When the tetragonal (P42/nmc) phase of Hf0.5Zr0.5O2 doped with Sm on 6.25% of cation sites, with 1.56% of the O sites vacant for charge compensation (fully relaxed Hf15Zr15Sm2O63 supercell, one special quasi-random structure) is calculated with r²SCAN+rVV10 (remark: the tetragonal cell is distorted, and is tetragonal only on average), the effective coordination number of Sm is 7.8, the mean bond distance of Sm to its bonded neighbours is 2.373 Å, the effective coordination number of Hf is 6.5, the mean bond distance of Hf to its bonded neighbours is 2.126 Å, the effective coordination number of Zr is 6.8 and the mean bond distance of Zr to its bonded neighbours is 2.158 Å.
We ran r²SCAN+rVV10 on polar orthorhombic (Pca21) ZrO2 with Sm on 18.8% of the cation sites and compensating vacancies on 4.69% of the O sites (stress-free, one quasi-random Zr26Sm6O61 cell) (remark: the polar phase is strongly distorted) and found that its effective coordination number of Sm is 7.0, its mean bond distance of Sm to its bonded neighbours is 2.360 Å, its effective coordination number of Zr is 6.4, its mean bond distance of Zr to its bonded neighbours is 2.139 Å, its effective coordination number of O is 3.3 and its mean bond distance of O to its bonded neighbours is 2.163 Å.
When ZrO2:Sm (Pca2₁, 6.25% cation-site substitution, 1.56% of O sites vacant for charge balance) (fully relaxed Zr30Sm2O63 supercell, one special quasi-random structure) is calculated with r²SCAN+rVV10, the effective coordination number of Sm is 6.5, the mean bond distance of Sm to its bonded neighbours is 2.323 Å, the effective coordination number of Zr is 6.6, the mean bond distance of Zr to its bonded neighbours is 2.144 Å, the effective coordination number of O is 3.4 and the mean bond distance of O to its bonded neighbours is 2.149 Å.
We ran r²SCAN+rVV10 on Hf0.5Zr0.5O2:Sm (Pca2₁, 12.5% cation-site substitution, 3.12% of O sites vacant for charge balance) (fully relaxed Hf14Zr14Sm4O62 supercell, one special quasi-random structure) (remark: the polar phase is strongly distorted) and found that its effective coordination number of Sm is 7.2, its mean bond distance of Sm to its bonded neighbours is 2.361 Å, its effective coordination number of Hf is 6.5, its mean bond distance of Hf to its bonded neighbours is 2.129 Å, its effective coordination number of Zr is 6.6 and its mean bond distance of Zr to its bonded neighbours is 2.146 Å.